First-principles data

Crystal, Space group, Theory, ρ_calc [g/cm3], Formation energy with respect to competing phases [meV/atom], E_coh per atom [eV atom⁻¹], Density of states at the Fermi energy [per eV per atom]
MgCr3Se4, "I4/mmm, #139", r2SCAN meta-GGA, 5.35, 38, 3.66, 0.29